Simulation summary

* amorphous InGaZnO4, Zn atom (bonded to 4 O; 3.99 Å from the defect) at an O vacancy (charge +2; the missing O was bonded to 1 Ga and 2 Zn; nearest metals Zn at 2.0 Å, Zn at 2.0 Å, Ga at 2.6 Å, Ga at 2.9 Å and In at 3.7 Å): LAK on r2SCAN geometries (remark: such values missed their lab check; a learned potential made the glass; includes a lasting rearrangement of the glass) quadrupole coupling C_Q of ⁶⁷Zn -16.8 MHz